Computed values

Task: estimate the r2SCAN+rVV10 on rescaled r2SCAN geometries result for Cl bound to the Ta vacancy in tantalum monocarbide (Fm-3m) (remark: not checked against measurements; the small cell strains the interstitial, raising its energy).
Answer: log10 of the vacancy concentration per host atom required to trap 50% of the Cl at 100 °C -62.3, log10 of the vacancy concentration per host atom required to trap 50% of the Cl at 400 °C -34.9 and log10 of the vacancy concentration per host atom required to trap 50% of the Cl at 800 °C -22.1

Q: What does r2SCAN give for an O atom (bonded to 1 Ga and 3 Zn; to 2 In, 1 Ga and 1 Zn without the defect; 3.64 Å from the defect) at an O vacancy holding one H (charge +1; as H on metal; the missing O was bonded to 1 Ga and 2 Zn; nearest metals Zn at 1.9 Å, Zn at 2.1 Å, Ga at 2.1 Å, Zn at 2.8 Å and In at 3.3 Å) in amorphous InGaZnO4 (remark: not checked against measurements; a learned potential made the glass; includes a lasting rearrangement of the glass; without the cell's charged background, about 0.2 eV higher per unit of positive charge; with the core hole its sign may differ)?
A: The O 1s XPS binding energy shift (initial-state approximation) referenced to the mean of all O sites in the defect-free film is 0.23 eV and the initial-state O 1s core-level binding energy shift relative to the same atom in the defect-free structure is -0.38 eV.

Q: What does ωB97M-V//ωB97X-D3(BJ) give for gaseous TiHF2⁻ (triplet, anion of: difluorohydridotitanium) (remark: the singlet is spin-contaminated, so the true gap may differ much)?
A: The triplet-to-singlet electronic energy change is 0.17 eV.

Q: What does detailed balance with unit sticking on r2SCAN+rVV10//rev-vdW-DF2 give for the SiF4–NiSi(010) adsorption system (nickel/silicon surface termination, Miller indices in the b < a < c setting) (remark: the same calculation in rev-vdW-DF2 missed its lab check on binding energies)?
A: The log10(kd/s⁻¹) for desorption at 200 °C is 12.5, the log10(kd/s⁻¹) for desorption at 300 °C is 12.8 and the log10(kd/s⁻¹) for desorption at 400 °C is 12.9.

Task: estimate the PBEsol result for hafnium dioxide (P21/c) (baddeleyite structure, a < b < c, β = 100°, (110)[001] shear, all other stress components relaxed).
Answer: shear stress (true) at 15.8% applied shear strain 12.4 GPa and shear stress (true) at 16.6% applied shear strain 12.2 GPa

Q: What does r2SCAN give for F bound to the Sc vacancy in ScAl (Pm-3m) (remark: not checked against measurements)?
A: The log10 of the vacancy concentration per host atom required to trap 50% of the F at 100 °C is -5.4, the log10 of the vacancy concentration per host atom required to trap 50% of the F at 400 °C is -3.3 and the log10 of the vacancy concentration per host atom required to trap 50% of the F at 800 °C is -2.3.

Q: What does r2SCAN ΔSCF on r2SCAN+rVV10 geometries give for an O atom (bonded to C, and to Cu of the surface; accepting an H bond from O) of intact adsorbed hexafluoroacetylacetone (enol) on Cu(111) (clean surface) (areal coverage of 1.14 per square nanometer) (remark: its lab check passed, but had no case like this)?
A: The O 1s core-level binding energy (CLBE, Fermi-level reference, aligned to one measured peak) is 530.57 eV.

Task: estimate the ωB97M-V//ωB97X-D3(BJ) result for gaseous GaF3(py) (name: trifluoro(pyridine)gallium).
Answer: contribution of carbon 2p atomic orbitals to the molecular orbital that loses an electron on vertical ionization 97 % and r_rms of the orbital vacated on vertical ionisation 1.7 Å

Q: What does r2SCAN+rVV10 give for a substrate-free ZrO2 film 6 cation layers thick, cut parallel to the (001) plane of the monoclinic P21/c crystal (exchange of one O for 2 Cl on both faces, 1 per face per 27 Å² cell) (remark: not checked against measurements)?
A: The surface stress component parallel to the 5.13 Å lattice vector (positive = tensile) is 0.24 N/m, the surface stress perpendicular to the 5.13 Å cell edge (tensile positive) is -3.57 N/m and the absolute shear surface stress along the 5.13 Å lattice vector is 1.60 N/m.

Q: What does optB88-vdW//rev-vdW-DF2 give for the reaction MoCp(CO)2(NO)* → MoCp(CO)2* + NO* on Mo(321) (remark: the same calculation in rev-vdW-DF2 missed its lab check; it probably has a faster way to split; only an estimate, as no saddle converged)?
A: The activation energy (Ea) relative to the adsorbed reactant state is 0.60 eV and the ETS relative to the gas-phase reactant is -5.46 eV.

Q: What does r2SCAN+rVV10 give for boron-doped zinc blende AlN, 25 at.% on the cation sublattice (cell and ions relaxed to zero stress, single Al36B12N48 SQS cell) (remark: not checked against measurements)?
A: The energy relative to the wurtzite phase is 65.3 meV per formula unit.

Task: estimate the PBE0-D3(BJ)//ωB97X-D3(BJ) result for the gas-phase ion-pair formation e⁻ + CF3SO3H → CF3SO2⁺ (as loosely held pieces) + OH⁻ + e⁻ (parent molecule: trifluoromethanesulfonic acid) (remark: not checked against measurements).
Answer: thermochemical threshold at 0 K 11.64 eV

Task: estimate the r2SCAN+rVV10//rev-vdW-DF2 result for loss of one F atom from adsorbed SiFN(CH3)2 to the surface, forming SiN(CH3)2* and F*, on Si-terminated CoSi2(111) (remark: not checked against measurements).
Answer: reaction energy relative to isolated adsorbed species, without coadsorbate interactions 0.26 eV

Q: What does LAK on r2SCAN geometries give for a Zn atom (bonded to 4 O; 2.86 Å from the defect) at an O vacancy holding one H (charge -1; as H on metal; the missing O was bonded to 1 In and 3 Zn; nearest metals Zn at 1.9 Å, Zn at 2.0 Å, Zn at 2.1 Å, In at 2.1 Å and Zn at 3.0 Å) in amorphous In-Zn-O with In:Zn = 1:3 (remark: such values missed their lab check; a learned potential made the glass; it may ionize in a larger cell; metals trap two of the electrons, and in HSE06 such forms are almost never as stable as charge +1)?
A: The electric quadrupole interaction constant C_Q(⁶⁷Zn) is 14.5 MHz.

Task: estimate the r2SCAN on r2SCAN+rVV10 geometries result for an O atom (in C7H6O; bonded to C, and to Si of the surface) of reacted benzaldehyde (turned into C8H9O (with CH3 from the slab, on Si)) on amorphous SiO2 surface with Si-CH3 species at an areal density of 4.1 nm⁻² (areal coverage of 0.69 per square nanometer) (remark: one small patch, and a learned potential made the glass; other products may be lower).
Answer: net Bader charge of the oxygen atom in the ground state -1.40 e, Bader charge of O with the core hole (hole charge included) -0.79 e and core-hole-induced increase in the adsorbate's Bader electron count (overestimates CT) 0.31

Q: What does r2SCAN-D4//ωB97X-D3(BJ) give for the ionizing electron–Fe(C2H4)(CO)4 collision producing Fe(CO)4 + C2H4⁺ + 2e in the gas phase (remark: not checked against measurements; the double hybrid and the other functionals disagree; a ground state's spin is unsure)?
A: The thermochemical threshold at 0 K is 11.55 eV.

Task: estimate the optB88-vdW//rev-vdW-DF2 result for scission of surface-bound AlH(CH3)2I into surface-bound AlH(CH3)I and CH3 on the Al/Sc termination of Al3Sc(111) (remark: the same calculation in rev-vdW-DF2 missed its lab check; only an estimate, as no saddle converged; further bonds break past the saddle).
Answer: activation energy (Ea) relative to the adsorbed reactant state 1.03 eV

Q: What does RPBE give for Ni substituting for Co at the basal ⟨a⟩ edge dislocation in cobalt metal (P63/mmc) (Burgers vector b = 1/3⟨11-20⟩, dislocation line ∥ ⟨1-100⟩, glide plane (0001), defect spacing along the line 8.7 Å) (remark: the same calculation in r2SCAN missed its lab check in other metals; only the best place tried, as it's hardly bound or is repelled)?
A: The dislocation binding energy Eb (Eb > 0 means attraction) is 0.00 eV.

Q: What does r2SCAN give for cubic BaNbO3 (r2SCAN-optimized geometry)?
A: The ρ₀λ product (constant mean free path approximation) is 15.3 ×10⁻¹⁶ Ω m².

Q: What does r2SCAN-D4//ωB97X-D3(BJ) give for the process e⁻ + SO(OH) → SO⁻ + OH (DEA, gas phase) (remark: not checked against measurements)?
A: The thermochemical threshold at 0 K is 1.83 eV.

Q: What does LDA give for tetragonal Hf0.5Zr0.5O2:Sc,Ta (P42/nmc, 12.5% Sc and 12.5% Ta relative to all cations) (cell and ions relaxed to zero stress, single Hf12Zr12Sc4Ta4O64 SQS cell) (remark: not checked against measurements)?
A: The shortest lattice parameter of the pseudocubic cell is 5.004 Å, the pseudocubic lattice parameter bpc, with apc ≤ bpc ≤ cpc is 5.013 Å and the length of the longest pseudocubic cell edge is 5.099 Å.

Task: estimate the RPBE//rev-vdW-DF2 result for the bond-breaking step that turns adsorbed SiH3 into adsorbed SiH2 plus hydrogen adatom on Co/Si-terminated CoSi(100).
Answer: activation energy (Ea) relative to the adsorbed reactant state 0.18 eV

Task: estimate the r2SCAN + Boltzmann transport with a constant mean free path result for Zr2Zn (I4/mmm) (r2SCAN-optimized geometry) (remark: not checked against measurements; the lattice has imaginary phonons at 295 K in one or more functionals).
Answer: orbital MR (B ⊥ I, Bλ = 100 T nm, three-axis average) 0.93 %, orbital MR (B ⊥ I, Bλ = 1000 T nm, three-axis average) 38 %, three-axis-averaged longitudinal orbital magnetoresistance at Bλ = 100 T·nm 0.41 % and three-axis-averaged longitudinal orbital magnetoresistance at Bλ = 1000 T·nm 17 %

Q: What does PBEsol on r2SCAN+rVV10 geometries give for rutile-phase TiO2 containing 1 Ta in place of Ti and 1 N in place of O per 8 formula units (minimum-energy configuration among those examined, no residual stress, sp. gr. Cm, rutile parent-cell axes (a ≤ b)) (remark: not checked against measurements)?
A: The average titanium Born charge along a is 6.05 e, the site-averaged b-axis Born effective charge of titanium is 6.05 e, the mean Born effective charge Z*cc of Ti is 7.25 e, the average tantalum Born charge along a is 7.61 e, the site-averaged b-axis Born effective charge of tantalum is 7.61 e and the mean Born effective charge Z*cc of Ta is 8.44 e.